DFT results

Crystal  System  Theory  Remark  Result
acid hydrolysis of the B–F bond in [BF3–F]⁻ by H3O⁺ in aqueous solution  3 further explicit waters, etchant at 1 mol/L, direct path with no adduct  PBE0-D3(BJ)/SMD//B3LYP-D4  this method missed its lab check; the change with temperature is unreliable  log10 of the Eyring rate per bond in s⁻¹ (80 °C, 1 mol/L of etchant) -7.0; log10 of the Eyring rate per bond in s⁻¹ (160 °C, 1 mol/L of etchant) -4.6
the aqueous cleavage of the Si-O bond of SiF3-OSi(OH)3 (a cluster model of SiO2) by HF with H3O⁺  3 further explicit waters, etchant at 1 mol/L, its parts already together, associative path  LC-ωPBE-D3(BJ)/SMD//B3LYP-D4  this method missed its lab check; the change with temperature is unreliable  log10 of the Eyring rate per bond in s⁻¹ (80 °C, 1 mol/L of preassociated etchant) 4.5
OH⁻ attack on a Hf(OH)2F-OHf(OH)3 cluster representing HfO2 with Hf–O bond rupture in aqueous medium  3 further explicit waters, etchant at 1 mol/L, hydrolysis  r2SCAN-D4/SMD//B3LYP-D4  this method missed its lab check; the change with temperature is unreliable; the metal has fewer neighbors than in many solids, so may react far more easily than its film; the metal may hold too few waters; ωB97M-V's barriers on metals are below measured ones; forms with a further bridge, which can be much lower, were left out  log10 of the Eyring rate per bond in s⁻¹ (80 °C, 1 mol/L of etchant) 5.1
the aqueous cleavage of the Si-Ge bond of Si(GeH3)F2-GeH3 (a cluster model of SiGe) by HF2⁻  3 further explicit waters, etchant at 1 mol/L, associative path  r2SCAN-D4/SMD//B3LYP-D4  this method missed its lab check; the change with temperature is unreliable; B3LYP-D4 and ωB97M-V disagree, so the saddle may be misplaced; ωB97M-V's barriers for Ge and SiGe are far above those from measured etch rates  log10 of the Eyring rate per bond in s⁻¹ (80 °C, 1 mol/L of etchant) 6.7
NH2O⁻ attack on a Si(OSiH3)2(OH)-OSiH3 cluster representing SiO2 with Si–O bond rupture in aqueous medium  3 further explicit waters, etchant at 1 mol/L, associative path  PBE0-D3(BJ)/SMD//B3LYP-D4  this method missed its lab check; the change with temperature is unreliable; B3LYP-D4 and ωB97M-V disagree, so the saddle may be misplaced; a lower path may exist  log10 of the Eyring rate per bond in s⁻¹ (80 °C, 1 mol/L of etchant) 1.2
hydrolysis of the Si–Sn bond in the SiGeSn cluster model SiH2(OH)-SnH3 by H2O in aqueous solution  3 further explicit waters, in pure water, direct path with no adduct  DLPNO-CCSD(T)/CBS//B3LYP-D4 plus ωB97M-V/SMD solvation  this method missed its lab check; the change with temperature is unreliable  log10 of the Eyring rate per bond in s⁻¹ (80 °C, in pure water) 1.9; log10 of the Eyring rate per bond in s⁻¹ (160 °C, in pure water) 2.5
aqueous cleavage of the Hf-N bond of Hf(NH2)3-NHHf(NH2)3 (a cluster model of a nitrogen-rich nitride of Hf) by acid hydrolysis with H3O⁺  3 further explicit waters, etchant at 1 mol/L, hydrolysis  ωB97M-V/C-PCM//B3LYP-D4  this method missed its lab check; the change with temperature is unreliable; the metal has fewer neighbors than in many solids, so may react far more easily than its film; the metal may hold too few waters; ωB97M-V's barriers on metals are below measured ones; forms with a further bridge, which can be much lower, were left out  log10 of the Eyring rate per bond in s⁻¹ (80 °C, 1 mol/L of etchant) 8.0; log10 of the Eyring rate per bond in s⁻¹ (160 °C, 1 mol/L of etchant) 9.2
the aqueous cleavage of the Si-F bond of Si(OSiH3)3-F (a cluster model of fluorinated SiO2) by water (helped by HF)  3 further explicit waters, etchant at 1 mol/L, associative path  LC-ωPBE-D3(BJ)/SMD//B3LYP-D4  this method missed its lab check; the change with temperature is unreliable  log10 of the Eyring rate per bond in s⁻¹ (80 °C, 1 mol/L of etchant) -1.2
aqueous cleavage of the B-O bond of B(OH)2-OPO(OH)2 (a cluster model of borophosphosilicate glass) by water  3 further explicit waters, in pure water, associative path  ωB97M-V/C-PCM//B3LYP-D4  this method missed its lab check; the change with temperature is unreliable  log10 of the Eyring rate per bond in s⁻¹ (80 °C, in pure water) 8.8; log10 of the Eyring rate per bond in s⁻¹ (160 °C, in pure water) 8.1
scission of the Si–Si bond in the Si native oxide model cluster SiH(OSiH3)(SiH3)-SiH3 by aqueous HF2⁻  3 further explicit waters, etchant at 1 mol/L, associative path  ωB97M-V/C-PCM//B3LYP-D4  this method missed its lab check; the change with temperature is unreliable; rough, as its top isn't a saddle  log10 of the Eyring rate per bond in s⁻¹ (80 °C, 1 mol/L of etchant) -1.0
aqueous oxidation of the Si-Si bond of Si(SiH3)(PH2)(OH)-SiH3 (a cluster model of silicon with phosphorus) by HO2⁻  3 further explicit waters, etchant at 1 mol/L, multistep oxidation  ωB97M-V/C-PCM//B3LYP-D4  this method missed its lab check; the change with temperature is unreliable  log10 of the Eyring rate per bond in s⁻¹ (80 °C, 1 mol/L of etchant) 7.9
the aqueous cleavage of the Si-O bond of Si(OH)2F-OSiH3 (a cluster model of SiO2) by water (helped by NH4⁺)  3 further explicit waters, etchant at 1 mol/L, associative path  PBE0-D3(BJ)/SMD//B3LYP-D4  this method missed its lab check; the change with temperature is unreliable  log10 of the Eyring rate per bond in s⁻¹ (80 °C, 1 mol/L of etchant) 2.3
Si–N scission of a water-solvated silicon nitride cluster (Si(OH)3-NH2) by H3PO4 in combination with the H3O⁺ cation  3 further explicit waters, etchant at 1 mol/L, its parts already together, associative path  r2SCAN-D4/SMD//B3LYP-D4  this method missed its lab check; the change with temperature is unreliable; ωB97M-V's Si-N barriers are far below those from measured etch rates  log10 of the Eyring rate per bond in s⁻¹ (80 °C, 1 mol/L of preassociated etchant) 9.5; log10 of the Eyring rate per bond in s⁻¹ (160 °C, 1 mol/L of preassociated etchant) 10.4
aqueous-phase scission of the Si-C linkage by HF2⁻ in the Si(OH)3-CH3 cluster representing an organosilicate low-κ dielectric  3 further explicit waters, etchant at 1 mol/L, associative path  ωB97M-V/C-PCM//B3LYP-D4  this method missed its lab check; the change with temperature is unreliable; B3LYP-D4 and ωB97M-V disagree, so the saddle may be misplaced  log10 of the Eyring rate per bond in s⁻¹ (80 °C, 1 mol/L of etchant) -11.9
Si–O bond cleavage in SiF3-OAs(OH)2 (a cluster model of As-doped oxide) by OH⁻ in aqueous solution  3 further explicit waters, etchant at 1 mol/L, associative path  r2SCAN-D4/SMD//B3LYP-D4  this method missed its lab check; the change with temperature is unreliable  log10 of the Eyring rate per bond in s⁻¹ (80 °C, 1 mol/L of etchant) 4.7
the aqueous oxidation of the Si-Si bond of SiH3-SiH3 (a cluster model of silicon) by H2O2 with F⁻  3 further explicit waters, etchant at 1 mol/L, its parts already together, multistep oxidation  PBE0-D3(BJ)/SMD//B3LYP-D4  this method missed its lab check; the change with temperature is unreliable  log10 of the Eyring rate per bond in s⁻¹ (80 °C, 1 mol/L of preassociated etchant) -1.8
acetic acid-assisted cleavage of the Si-Si bond in the Si model cluster SiH(SiH3)2-SiH3 by HF in water  3 further explicit waters, etchant at 1 mol/L, its parts already together, associative path  ωB97M-V/C-PCM//B3LYP-D4  this method missed its lab check; the change with temperature is unreliable  log10 of the Eyring rate per bond in s⁻¹ (80 °C, 1 mol/L of preassociated etchant) -8.7
the aqueous cleavage of the Si-O bond of Si(OSi(OH)3)F2-OSi(OH)3 (a cluster model of SiO2) by H3PO4  3 further explicit waters, etchant at 1 mol/L, associative path  PBE0-D3(BJ)/SMD//B3LYP-D4  this method missed its lab check; the change with temperature is unreliable  log10 of the Eyring rate per bond in s⁻¹ (80 °C, 1 mol/L of etchant) 4.8; log10 of the Eyring rate per bond in s⁻¹ (160 °C, 1 mol/L of etchant) 4.2
aqueous oxidation of the Si-H bond of Si(NH2)3-H (a cluster model of hydrogen-rich nitride or polysilazane) by HO2⁻  3 further explicit waters, etchant at 1 mol/L, multistep oxidation  DLPNO-CCSD(T)/CBS//B3LYP-D4 plus ωB97M-V/SMD solvation  this method missed its lab check; the change with temperature is unreliable  log10 of the Eyring rate per bond in s⁻¹ (80 °C, 1 mol/L of etchant) 3.9
the aqueous cleavage of the Ge-Si bond of GeHF2-SiH3 (a cluster model of SiGe) by F⁻  3 further explicit waters, etchant at 1 mol/L, associative path  LC-ωPBE-D3(BJ)/SMD//B3LYP-D4  this method missed its lab check; the change with temperature is unreliable; B3LYP-D4 and ωB97M-V disagree, so the saddle may be misplaced; ωB97M-V's barriers for Ge and SiGe are far above those from measured etch rates  log10 of the Eyring rate per bond in s⁻¹ (80 °C, 1 mol/L of etchant) -13.2
aqueous cleavage of the B-O bond of [B(OH)3-OSiH3]⁻ (a cluster model of borosilicate glass) by F⁻  3 further explicit waters, etchant at 1 mol/L, dissociative path  r2SCAN-D4/SMD//B3LYP-D4  this method missed its lab check; the change with temperature is unreliable; continuum solvation is poor at so high a charge  log10 of the Eyring rate per bond in s⁻¹ (80 °C, 1 mol/L of etchant) 4.2
aqueous cleavage of the Si-N bond of Si(OH)3-NHSiH3 (a cluster model of silicon nitride) by HO2⁻ (keeping its O-O bond)  3 further explicit waters, etchant at 1 mol/L, associative path  DLPNO-CCSD(T)/CBS//B3LYP-D4 plus ωB97M-V/SMD solvation  this method missed its lab check; the change with temperature is unreliable; ωB97M-V's Si-N barriers are far below those from measured etch rates  log10 of the Eyring rate per bond in s⁻¹ (80 °C, 1 mol/L of etchant) 4.8
aqueous cleavage of the Si-O bond of Si(CH(CH3)2)(OH)2-OSiH3 (a cluster model of a low-k film or a silane's monolayer) by HF2⁻  3 further explicit waters, etchant at 1 mol/L, associative path  ωB97M-V/C-PCM//B3LYP-D4  this method missed its lab check; the change with temperature is unreliable  log10 of the Eyring rate per bond in s⁻¹ (80 °C, 1 mol/L of etchant) 1.6
OH⁻ attack on a Si(CH3)3-NHSiH3 cluster representing SiCN with Si–N bond rupture in aqueous medium  3 further explicit waters, etchant at 1 mol/L, associative path  LC-ωPBE-D3(BJ)/SMD//B3LYP-D4  this method missed its lab check; the change with temperature is unreliable; ωB97M-V's Si-N barriers are far below those from measured etch rates  log10 of the Eyring rate per bond in s⁻¹ (80 °C, 1 mol/L of etchant) -3.8